Simulation summary

crystal, system, functional, remark, result
am-InGaZnO4 with a surface OH concentration of 6.9 per nm², "surface Zn atom (bonded to 3 O, and to Cl of the adsorbate; 0.6 Å below the adsorbate-free surface's top heavy atom) beside intact adsorbed ZnCl2, coverage 0.86 per nm²", r2SCAN+rVV10, "one small patch, and a learned potential made the glass; the surface is metastable, as it has a lower form; a bond of the surface opens", distance from Zn to its nearest bonded O neighbour 1.90 Å; maximum Zn–O bond length 1.98 Å; d(Zn–Cl_ads) 2.38 Å
"hydroxylated wurtzite ZnO(0001), with 5.6 bridging OH per nm²", "surface Zn atom (bonded to 4 O, and to O of the adsorbate; 1.1 Å below the adsorbate-free surface's top heavy atom) beside reacted acetic acid (split into C2H3O2 (on Zn) and H (on O)), coverage 0.92 per nm²", r2SCAN+rVV10, the slab has an unscreened polarization field; other products may be lower, distance from Zn to its nearest bonded O neighbour 1.99 Å; maximum Zn–O bond length 2.26 Å; d(Zn–O_ads) 2.05 Å